With r²SCAN+rVV10//rev-vdW-DF2, we obtain for decomposition of surface-bound CH into carbon and H adatoms on Mo(321) (remark: not checked against measurements) a Δ_rE for separately adsorbed species of -0.26 eV.